Simulation summary

[r2SCAN+rVV10] a shorted capacitor of tetragonal (P4mm) BaTiO3 (001) between Ag(001) electrodes, 16 cation planes thick, ending in TiO2 below and BaO above, fcc Ag strained to fit the film, abrupt single-domain model, polarized toward the top interface (remark: not checked against measurements): out-of-plane strain εzz in the middle of the film (vs. bulk at the same in-plane lattice constants) = 0.0 %, mean bulk cation–anion polar displacement along the out-of-plane direction = 0.14 Å
[harmonic transition-state theory on optB88-vdW//rev-vdW-DF2] TiSi(210) surface reaction SiBr3I* → SiBr3* + I* (Si-terminated slab, cell edges b < c < a) (remark: the same calculation in rev-vdW-DF2 missed its lab check on barriers; it probably has a faster way to split; DFT didn't follow the whole path): base-10 logarithm of the forward reaction rate constant in s⁻¹ at 200 °C = 11.4, base-10 logarithm of the forward reaction rate constant in s⁻¹ at 300 °C = 11.6, base-10 logarithm of the forward reaction rate constant in s⁻¹ at 400 °C = 11.8, log10 of the reverse rate constant in s⁻¹ at 300 °C, per site at unit coverages = -5.4, log10 of the reactive uptake coefficient per gas-surface collision at T = 300 °C = 0.0
[r2SCAN+rVV10] Sn(NMe2)4 adsorbed on bare AlN(10-10), coverage 0.59 per nm², intact (remark: at best metastable, as a reacted form is lower in r2SCAN+rVV10): net Bader charge of the adsorbate = -0.42 e, VL shift upon adsorption = -0.54 eV
[r2SCAN+rVV10] single K atom on free-standing monolayer 1H-WSe2 with one Se of the top layer substituted by O, at the transition state for passing through: out-of-plane position relative to the sheet centre plane = -0.61 Å, K Bader charge = 0.63 e, Hirshfeld magnetic moment of K = 0.03 μ_B, total magnetization = 1 μ_B, closest K–O distance = 2.33 Å, closest K–W distance = 2.46 Å
[rev-vdW-DF2] BF2* → BF* + F* on W(110) (remark: this method missed its lab check): reaction barrier measured from the adsorbed reactant = 0.29 eV
[PBEsol on r2SCAN geometries] titanium monoaluminide (TiAl) (P4/mmm), (111) CTB (remark: not checked against measurements): planar fault energy = 70.8 mJ/m²
[r2SCAN with HSE06 band edges] cubic yttrium sesquioxide (Ia-3), zinc-for-yttrium substitution, on the 24d site with 6 O neighbours at a mean 2.28 Å (remark: the carriers may be the host's own; a charge may not be stable; a further charge may be stable; this method missed its lab check): lowest stable defect charge state = -3 e
[r2SCAN+rVV10] Au adsorbed on free-standing monolayer 1T-ZrSe2 (remark: such values missed their lab check): (+1/0) thermodynamic transition level above the valence band edge = 0.62 eV, (+1/0) thermodynamic transition level below the conduction band edge = 0.22 eV, ε(+1/0) vs. vacuum = -5.37 eV, (0/-1) thermodynamic transition level above the valence band edge = 0.86 eV, (0/-1) thermodynamic transition level below the conduction band edge = -0.02 eV, ε(0/-1) vs. vacuum = -5.13 eV
[RPBE on r2SCAN+rVV10 geometries] single Ni atom on freestanding monolayer 1H-MoSe2 with a V_Mo defect (remark: the same calculation in r2SCAN+rVV10 missed its lab check): binding energy at the most stable site, relative to the free atom (positive = bound) = 6.19 eV, ETS (through-sheet penetration, free atom = 0) = -6.03 eV, energy at the most stable site relative to an adatom on the pristine sheet = -3.93 eV, energy change from an adatom on the pristine sheet to the transition state for crossing the sheet = -3.77 eV
[rev-vdW-DF2] reaction Ti(N(CH3)2)2(NH)* → Ti(N(CH3)2)(NH)* + N(CH3)2* on N/Ti-terminated TiN(100) (remark: this method missed its lab check): reaction barrier measured from the adsorbed reactant = 1.84 eV
[r2SCAN-D4//ωB97X-D3(BJ)] the gas-phase ion-pair formation e⁻ + AlCl(NH2)2 → Al(NH2)2⁺ + Cl⁻ + e⁻ (remark: not checked against measurements): thermochemical threshold at 0 K = 8.35 eV
[CCSD(T)//ωB97X-D3(BJ)] the gas-phase dissociative electron attachment e⁻ + TiH3Cl → TiH2Cl + H⁻ (remark: not checked against measurements): thermochemical threshold at 0 K = 1.64 eV
[LAK on r2SCAN geometries] a-Ga-Zn-O (cation ratio Ga:Zn = 2:1), Zn atom (bonded to 5 O; 2.55 Å from the defect) at interstitial H (charge +1; as a hydroxyl; nearest metals Ga at 2.4 Å, Zn at 2.5 Å, Zn at 2.5 Å, Ga at 2.7 Å and Ga at 2.8 Å) (remark: such values missed their lab check; a learned potential made the glass): ⁶⁷Zn quadrupolar coupling constant C_Q = -27.0 MHz
[LDA] rock salt Al0.75Sc0.25N with compensating vacancies on 4.17% of the cation sites and compensating vacancies on 4.17% of the N sites, stress-free, one quasi-random Al34Sc12N46 cell: a-axis lattice parameter = 4.150 Å
[transition-state theory on optB88-vdW//r2SCAN+rVV10] bare Mo(110), HfCl4 adsorbed on a full inhibitor layer of (dimethylamino)trimethylsilane (bound by SiMe3(NMe2) → SiC5H14N* + ½ H2; 2.0 per nm²), 1.54 nm² cell (remark: not checked against measurements; it binds more strongly between the inhibitors; with estimated vibrations): log10 of the first-order rate constant for molecular desorption in s⁻¹ at 150 °C = 11.2, log10 of the first-order rate constant for molecular desorption in s⁻¹ at 250 °C = 12.2, log10 of the first-order rate constant for molecular desorption in s⁻¹ at 350 °C = 12.9
[rev-vdW-DF2] the reaction Me-amd* + NH3* → HMe-amd* + NH2* on Ir(111), HMe-amd: N,N'-dimethylacetamidine, Me-amd: N,N'-dimethylacetamidinate (remark: not checked against measurements): reaction energy at infinite separation of the adsorbed species = 0.44 eV